Calculated properties

Q: What does DFT-PBEsol give for a copper substitutional on nickel (CuNi) in tetragonal UNi2P2 (I4/mmm) (1 in 10)?
A: The spin polarisation near the Fermi level is 38.17 %.

Q: What does DFT-r2SCAN give for rhombohedral MgSc2Hf (R-3m)?
A: The formation energy is 0.01 eV/atom.

Task: estimate the DFT-r2SCAN result for hexagonal ZnTe (P6422).
Answer: lattice constant a 4.295 Å and lattice constant c 9.721 Å

Task: estimate the DFT-r2SCAN result for the tetragonal Ti2Pd2In (100) surface (P4/mbm) (14.7 Å film).
Answer: density of states within about 0.2 eV of the Fermi level 0.913 states/eV per atom

Task: estimate the DFT-r2SCAN result for the neutral tellurium vacancy (VTe) in tetragonal Ti5Te4 (I4/m) (27-atom cell).
Answer: mean outward shift of the defect site's first shell of neighbours 0.019 Å and largest shift of a host atom 0.142 Å

Task: estimate the DFT-r2SCAN result for a manganese substitutional on niobium (MnNb) in monoclinic AlNbO4 (1 in 6).
Answer: substitution energy 5.86 eV

Task: estimate the DFT-HSE06 result for a magnesium substitutional on indium (MgIn) in tetragonal Pd2ZnIn (P4/mmm) (1 in 8).
Answer: density of states within about 0.4 eV of the Fermi level 0.308 states/eV per atom

Task: estimate the r2SCAN0 result for a niobium substitutional on silicon (NbSi) (site 2 of 2) in α-SrSiO3 (C2/c) (1 in 6) (remark: doubtful).
Answer: calculated widest gap near the Fermi level 3.449 eV

Task: estimate the DFT-PBEsol result for rhombohedral Ta6NbCo6 (R-3m).
Answer: volume 13.8 Å³/atom

Task: estimate the DFT-PBEsol result for the neutral aluminum vacancy (VAl) in trigonal Y3AuAl3Si2 (P31m) (54-atom cell, from the pure elements).
Answer: formation energy 0.98 eV

Q: What does DFT-PBEsol give for Pt7Ag4 (C2/m)?
A: The formation energy is -0.01 eV/atom.

Q: What does DFT-HSE06 give for Se substituting for I in a sheet of CaI2 (1 in 24)?
A: The lattice constant a is 4.543 Å, the height between the outermost atoms is 3.525 Å, the mean distance from the doped site to its 3 nearest neighbours is 2.918 Å and the change in area per atom is 0.302 %.

Task: estimate the DFT-PBEsol result for Cu substituting for Mn in Sc2MnS4 (C2/m) (1 in 4).
Answer: substitution energy 0.93 eV

Q: What does DFT-HSE06 give for a neutral Ni-on-Sb antisite (next to 3 Ni and 1 Sb) in Ni3AuSb8 (R-3) (48-atom cell)?
A: The density of states within about 0.4 eV of the Fermi level is 0.335 states/eV per atom.

Task: estimate the DFT-HSE06 result for a tungsten substitutional on copper (WCu) in 2H-YCuO2 (P63/mmc) (1 in 8).
Answer: net spin moment of the cell 1 μB and largest spin moment on one atom 0.841 μB

Task: estimate the DFT-HSE06 result for monoclinic Li8Ba2Bi3Sb (Pm) (remark: doubtful: it includes the strain energy of another functional's geometry).
Answer: energy of mixing from Li4BaBi2 and Li4BaSb2 in the R-3m structure 0.789 meV/atom